Simulation summary

adsorption of TaCl$_{5}$ on fluorinated anatase TiO$_{2}$(101) bearing 5.2 terminal and 5.2 bridging F per nm², coverage 0.86 per nm², intact; r²SCAN+rVV10; shortest Ta(adsorbate)-F(surface) bond length: 2.28 Å; largest adsorption-induced change in Ta-Cl bond length: 0.066 Å